Computed values

monoclinic KInGeO4 [P21/m, #11]
functional: HSE
calculated minimum vertical gap between the valence and conduction bands: 3.70 eV
calculated Eg^SOC: 3.70 eV

hexagonal Mg2PdGa [P63/mmc, #194]
functional: r²SCAN
electron occupation of the 4d subshell per palladium atom: 9.4
Pd 4d-band center vs. EF (occupied states): -3.60 eV
electron occupation of the 4s subshell per gallium atom: 1.5
Ga 4s-band center vs. EF (occupied states): -6.44 eV
electron occupation of the 4p subshell per gallium atom: 3.0
Ga 4p-band center vs. EF (occupied states): -2.65 eV

C11H13FO4 [C2]
functional: r²SCAN+rVV10
EFG tensor eigenvalue Vzz for F: 27.2 ×10²¹ V/m²
asymmetry parameter of the electric field gradient at F: 0.17

SrIr [P63/mmc]
functional: r²SCAN+rVV10
⟨ε2^inter⟩ (800–2500 nm): 16

orthorhombic Sc5Rh6Sn [Cmmm, #65]
functional: r²SCAN
calculated Eg^SOC: 0.00 eV

hexagonal ordered TiPdIn0.5Ga0.5 [P-6m2, #187]
functional: r²SCAN
unsigned quadrupole coupling constant (QCC) of In: 270 MHz
highest ν_NQR(In): 44.9 MHz
EFG tensor eigenvalue Vzz for Ga: 7.87 ×10²¹ V/m²
asymmetry parameter of the electric field gradient at Ga: 0.04
unsigned quadrupole coupling constant (QCC) of Ga: 32.5 MHz
highest ν_NQR(Ga): 16.3 MHz

monoclinic BaHfGeO5 [C2/c, #15]
functional: HSE
calculated minimum vertical gap between the valence and conduction bands: 5.37 eV
calculated Eg^SOC: 5.35 eV
calculated minimum direct band gap with spin-orbit coupling: 5.36 eV

orthorhombic NaTmGeO4 [Pnma, #62]
functional: r²SCAN
elastic stiffness C11: 182 GPa
elastic stiffness C12: 65.6 GPa
elastic stiffness C13: 76.7 GPa
elastic stiffness C22: 164 GPa
elastic stiffness C23: 60.2 GPa
elastic stiffness C33: 181 GPa